| compound | space group | functional | remark | result |
|---|---|---|---|---|
| strontium rhodium antimonide SrRh2Sb2 | P4/nmm, No. 129 | r²SCAN+rVV10 | the magnetic order is undecided | largest site-resolved magnetic moment 0.31 Bohr magnetons; saturation magnetization 0.00 T; unsigned degree of spin polarisation at EF 0.00 %; ferromagnetic stabilization energy relative to the lowest competing magnetic order -1 meV per magnetic atom |
| PrZnSn | Pnma | r2SCAN | 4f moments left out; the magnetic order is undecided | largest site-resolved magnetic moment 0.10 Bohr magnetons; saturation magnetization 0.04 T; unsigned degree of spin polarisation at EF 1 %; ferromagnetic stabilization energy relative to the lowest competing magnetic order 1 meV per magnetic atom |
| barium dysprosium cobalt oxide BaDy2CoO5 | Immm, No. 71 | r²SCAN+U | 4f moments left out | largest site-resolved magnetic moment 2.44 Bohr magnetons; saturation magnetization 0.00 T; ferromagnetic stabilization energy relative to the lowest competing magnetic order -59 meV per magnetic atom |
| NaMoN2 | Pbca | r2SCAN | the magnetic order is undecided | largest site-resolved magnetic moment 0.30 Bohr magnetons; saturation magnetization 0.00 T; unsigned degree of spin polarisation at EF 0.00 %; ferromagnetic stabilization energy relative to the lowest competing magnetic order -2 meV per magnetic atom |